Simulation summary

trigonal LiCdFeF6 (lithium cadmium iron fluoride) (P-31c) by HSE -> formation enthalpy -2.67 eV atom⁻¹
orthorhombic ordered Ba0.5Sr0.5Y2O4 (Pmc21) by r²SCAN -> shear modulus 66 GPa, elastic modulus 167 GPa